DFT results

[r2SCAN with HSE06 band edges + a polaron self-interaction correction] YAl3N4 [Cm], point defect Er_Y, an ordered alloy: zero-phonon line for electron capture in charge state +1 = 3.22 eV, lattice reorganization energy λ (e⁻ capture, initial q = +1) = 0.96 eV, average vibrational quantum for electron capture by a centre of charge +1 = 53 meV, classical nonradiative multiphonon (NMP) barrier for electron capture in charge state +1 = 1.34 eV, emission FWHM at room temperature for electron capture in charge state +1 = 0.60 eV
[r2SCAN with HSE06 band edges] rhombohedral LiNbO3 [R3c], point defect Ag_Nb: ZPL (h⁺ capture at q = -3) = 2.59 eV, lattice relaxation energy for hole capture by the -3 charge state = 0.75 eV, avg. phonon energy (h⁺ capture at q = -3) = 75 meV, Huang–Rhys factor S (lower bound, hole capture, q = -3) = 9.9, classical nonradiative hole-trapping barrier (defect charge -3 before capture) = 1.13 eV, FWHM at room temperature of the luminescence from hole capture by a centre of charge -3 = 0.59 eV
[r2SCAN with HSE06 band edges] zinc-blende ZnS [F-43m], point defect Al_i (remark: a lower state may be missing; the guest may have taken a host atom's site): ZPL (h⁺ capture at q = +1) = 1.74 eV, lattice relaxation energy for hole capture by the +1 charge state = 0.61 eV, avg. phonon energy (h⁺ capture at q = +1) = 40 meV, Huang–Rhys factor S (lower bound, hole capture, q = +1) = 15.1, classical nonradiative hole-trapping barrier (defect charge +1 before capture) = 0.52 eV, FWHM at room temperature of the luminescence from hole capture by a centre of charge +1 = 0.46 eV
[HSE06] MgAl2O4 spinel [Fd-3m], Sr on Al's site (remark: a lower state may be missing; not checked against measurements): zero-phonon line for electron capture in charge state 0 = 6.16 eV, lattice reorganization energy λ (e⁻ capture, initial q = 0) = 1.08 eV, average vibrational quantum for electron capture by a centre of charge 0 = 72 meV, lower bound on the Huang–Rhys factor S for electron capture in charge state 0 = 14.9, classical nonradiative multiphonon (NMP) barrier for electron capture in charge state 0 = 6.00 eV, PL band maximum ħω_max for radiative capture of a CBM electron in charge state 0 = 5.08 eV